DFT results

At the SevenNet-0 (machine-learned potential) level, the Ti-Pt-Zn compound Ti$_{2}$Pt$_{3}$Zn$_{2}$ (#166) shows an elastic constant C44 of 7.18 GPa, a Poisson's ratio (Hill average) of 0.435, a longitudinal speed of sound in a polycrystal of 3.511 km/s, a transverse speed of sound in a polycrystal of 1.190 km/s and an elastic Debye temperature of 158.2 K.
At the r²SCAN+SOC level, the (11-20) surface of CdZn3S2Te2 (P3m1) (10.3 Å film) (remark: doubtful: it includes the strain energy of another functional's geometry) shows a surface energy of 0.27 J/m2.
At the LDA level, Mg$_{2}$PdO$_{4}$ (magnesium palladium oxide) (#65) (remark: doubtful: it includes the strain energy of another functional's geometry) shows a formation energy of -2.08 eV/atom.
According to HSE06, the (100) surface of Hg5S3Se2 (C2) (4.7 Å film) has a theoretical smallest direct gap of 3.130 eV.
According to optB86b-vdW, a neutral Ti vacancy (site 4 of 5) in Ti5Al11 (P4mm) (32-atom cell) has a density of states within about 0.4 eV of the Fermi level of 0.469 states/eV per atom.
At the MACE-MPA-0 (machine-learned potential) level, Ti8MnWCo2 (C2/m) shows a shear modulus (Hill average) of 47.58 GPa, a Young's modulus (Hill average) of 128.9 GPa, a highest zone-centre vibration of the computed cell of 265.1 cm⁻¹, a Poisson's ratio (Hill average) of 0.354, a longitudinal speed of sound in a polycrystal of 5.518 km/s and a transverse speed of sound in a polycrystal of 2.622 km/s.
According to PET-OMat-S (machine-learned potential), the (11$\bar{2}$0) surface of Ti$_{2}$Ni$_{3}$Si$_{4}$ (titanium nickel silicide) (#164) (7.6-Å-thick slab) has a surface energy of 1.64 J/m2.
At the PBEsol+DMFT level, the (110) surface of Ti3Mo2Co (P4/mmm) (8.7 Å film) shows a largest lasting moment of a d shell in the paramagnet of 0.263 μB, a largest instantaneous moment of a d shell of 1.854 μB and a mass enhancement of the quasiparticles of 1.232.
At the HSE06 level, Al on the Mo site in A15 trimolybdenum silicide (on 1 of 24 sublattice sites) shows a substitution energy of 0.86 eV.
According to LDA, a neutral Sb vacancy in Ca4GaSb (P4/mmm) (24-atom cell, from the pure elements) has a formation energy of 3.59 eV.
According to vdW-DF2, SnAsTe3 (R3m) (remark: doubtful: it includes the strain energy of another functional's geometry) has a formation energy of 0.06 eV/atom.
According to HSE12s, the (0001) surface of Rh-Pt-Al compound RhPt$_{2}$Al$_{4}$ (#166) (13.7-Å-thick slab) has a density of states within about 0.2 eV of the Fermi level of 0.109 states/eV per atom.
At the r²SCAN level, C on the N site in Ti$_{4}$BN$_{2}$ (#63) (on 1 of 12 sublattice sites) shows a lattice constant a of 3.047 Å, a lattice constant b of 9.906 Å, a lattice constant c of 10.23 Å, a mean distance from the doped site to its 6 nearest neighbours of 2.102 Å and a change in volume per atom of 0.456 %.
According to r²SCAN, the (11$\bar{2}$0) surface of TaNb$_{2}$WC$_{4}$ (tantalum niobium tungsten carbide) (#160) (7.8-Å-thick slab) has a mean distance to the nearest neighbour of 2.104 Å, a distance between the film's outermost nuclei of 6.460 Å and a shortest distance between two atoms of 1.998 Å.
According to r²SCAN, a (100) film of MoB (about 8 Å thick, with Ta for the outermost Mo) has a work function of 4.62 eV.
According to PBEsol, the (100) surface of HfTi$_{2}$C (hafnium titanium carbide) (#65) (11.4-Å-thick slab) has a surface energy of 2.06 J/m2.
According to HSE06, a neutral Se interstitial in Sn$_{3}$Ge$_{3}$Se$_{2}$Te$_{4}$ (#1) (24-atom supercell, referenced to the pure elements) (remark: doubtful: it includes the strain energy of another functional's geometry) has a formation energy of 1.77 eV.
At the r²SCAN level, a (010) film of CaMgO2 (about 9 Å thick, with Zn for the outermost Mg) shows a theoretical smallest direct gap of 3.458 eV.
According to HSE06, S on the N site in ThCdNAs (#166) (on 1 of 8 sublattice sites) (remark: doubtful: it includes the strain energy of another functional's geometry) has a substitution energy of 0.23 eV.
According to r²SCAN+rVV10, a neutral vacancy on the Mg sublattice in Mg-Sc-Pd compound MgScPd$_{6}$ (#123) (supercell size: 32 atoms) has a density of states within about 0.4 eV of the Fermi level of 0.812 states/eV per atom.
According to revTPSS, Bi on the As site in SC16 gallium monoarsenide (#205) (on 1 of 16 sublattice sites) (remark: doubtful: it includes the strain energy of another functional's geometry) has a substitution energy of 0.98 eV.
At the HSE06 level, a neutral vacancy on the P sublattice in CrVO4-type PVO$_{4}$ (36-atom supercell, referenced to the pure elements) (remark: not the ground state; doubtful: it includes the strain energy of another functional's geometry) shows a formation energy of 8.50 eV.
At the r²SCAN level, Si on the Ga site (11-fold site) in Ti-Rh-Ga compound Ti$_{2}$RhGa$_{3}$ (#194) (on 1 of 18 sublattice sites) shows a lattice constant a of 4.302 Å, a lattice constant c of 11.35 Å, a mean distance from the doped site to its 11 nearest neighbours of 2.740 Å and a change in volume per atom of -0.436 %.
According to PBEsol, a neutral vacancy on the Co sublattice in Co-Ag-Cu compound CoAgCu$_{4}$ (#99) (supercell size: 54 atoms) has a density of states within about 0.4 eV of the Fermi level of 0.588 states/eV per atom, a spin polarisation near the Fermi level of -46.23 %, a net spin moment of the cell of 12.19 μB and a largest spin moment on one atom of 1.578 μB.
At the BEEF-vdW level, a neutral Co-on-Si antisite (site 2 of 3) in Ca$_{2}$CoPt$_{3}$Si$_{4}$ (calcium cobalt platinum silicide) (#115) (30-atom supercell, referenced to the pure elements) (remark: doubtful: it includes the strain energy of another functional's geometry) shows a formation energy of 1.11 eV.
According to r²SCAN+D3(BJ), Pt$_{2}$PdTe$_{6}$ (platinum palladium telluride) (#162) has a theoretical band gap of 0.00 eV.
At the PBEsol level, the (100) surface of Ti$_{3}$Pt$_{3}$Ge$_{2}$Si (#44) (6.2-Å-thick slab) shows a theoretical band gap of 0.00 eV.
At the PBEsol level, Cu2Al2SSe3 (C2) shows a shear modulus (Hill average) of 31.14 GPa, a Young's modulus (Hill average) of 82.38 GPa and a Poisson's ratio (Hill average) of 0.323.
At the HSE06 level, the Ir-Co-Pt compound Ir$_{2}$CoPt (#160) shows a density of states within about 0.4 eV of the Fermi level of 0.612 states/eV per atom, a spin polarisation near the Fermi level of 0.91 % and a largest spin moment on one atom of 2.293 μB.
At the r²SCAN level, the Au-Ag compound Au$_{4}$Ag (#87) shows a lattice constant a of 6.500 Å and a lattice constant c of 4.136 Å.
At the r²SCAN+D4 level, I substituting for Se (next to 4 Mg) in Mg2HgZn2Se5 (I-4m2) (1 in 25) (remark: doubtful: it includes the strain energy of another functional's geometry) shows a substitution energy of 1.73 eV.
According to r²SCAN, Sr on the Na site in NaBC (#194) (doped with 7.14% strontium) (remark: doubtful) has a net spin moment of the cell of 0.176 μB and a largest spin moment on one atom of 0.018 μB.